Calculated properties

interstitial Cl in amorphous In-Zn oxide (In:Zn = 1:1), at a site where it rests at charge -1 as a chloride ion, with Cl bonded to In at 2.41 Å, Zn at 2.61 Å, Zn at 2.80 Å, Fermi level at the conduction band minimum, against ½Cl2
functional: r2SCAN meta-GGA
remark: a learned potential made the glass; not checked against measurements; one site in one model
formation energy (charge -1): -1.03 eV

gaseous AlH(NEt2), name: (diethylamido)hydridoaluminium
functional: binary-encounter-Bethe (BEB) theory on Hartree-Fock orbitals with an ωB97M-V threshold
remark: not checked against measurements
total electron-impact ionization cross section at 50 eV: 15.9 Å²
total electron-impact ionization cross section at 70 eV: 16.6 Å²
total electron-impact ionization cross section at 100 eV: 15.9 Å²
total electron-impact ionization cross section at 200 eV: 12.4 Å²
total electron-impact ionization cross section at 500 eV: 7.13 Å²
total electron-impact ionization cross section at 1000 eV: 4.30 Å²